Calculations on Sc3Zr6Hg4B16 (P-3m1, No. 164) with DFT-r2SCAN yield a calculated energy gap of 0.00 eV. Calculations on Yb3Ni7B2 (P63/mmc, No. 194) with DFT-r2SCAN yield a calculated energy gap of 0.00 eV. Calculations on Li2MgHfO4 (P-4m2, No. 115) with DFT-HSE06 yield a calculated energy gap of 5.31 eV. With DFT-r2SCAN, we obtain for wurtzite-derived BeCN2 a calculated energy gap of 6.01 eV. With QSGW, we obtain for HgP2 (P63/mmc, No. 194) a calculated energy gap of 0.85 eV. With DFT-r2SCAN, we obtain for NaCuTe (I41md, No. 109) a calculated energy gap of 0.76 eV. Calculations on SrTe2O7 (Imma, No. 74) with DFT-HSE06 yield a calculated energy gap of 2.78 eV. With DFT-HSE06, we obtain for ZnAl3SnN5 (I-4, No. 82) a calculated energy gap of 2.37 eV. With r2SCAN+rVV10, we obtain for LiAgCdSiS4 (I-4) a calculated energy gap of 2.50 eV. With DFT-HSE06, we obtain for BeGa2O4 (Pnma, No. 62) a calculated energy gap of 5.40 eV. With DFT-r2SCAN, we obtain for Ba4ScHfTa2O12 (R-3m) a calculated energy gap of 0.00 eV. In the lab, ZnSe (F-43m) shows a band gap of 2.67 eV (300 K, direct). Calculations on ZnSe (P3) with r2SCAN+rVV10 yield a calculated energy gap of 1.93 eV.